DFT results

reaction Ir(C2H4)2(acac)(g) + 9/2 CH3OH(g) → Ir(s) + Hacac(g) + 9/2 HCHO(g) + 4 CH4(g), Hacac: acetylacetone (enol), acac: acetylacetonate
functional: RPBE//rev-vdW-DF2
remark: this method missed its lab check, putting depositions too far uphill
electronic reaction energy: -0.69 eV
reaction free energy with each gas at 1 bar (200 °C): -3.97 eV
reaction free energy with each gas at 1 bar (300 °C): -4.52 eV
reaction free energy with each gas at 1 bar (400 °C): -5.06 eV